DFT results

Formula  Theory  Calculated band gap [eV]
cubic CsHgCl3  LDA  0.00